DFT results

| crystal | space group | case | functional | work function [eV] |
|---|---|---|---|---|
| VCrFeSi | F-43m | (110) surface, 8.0 Å film | PBEsol | 4.8 |